crystal & space group & method & ΔE$_f$ [eV/atom] \\
\hline
ordered Al$_{0.5}$Ga$_{0.5}$N & R-3m, no. 166 & GGA-PBE & -0.6 \\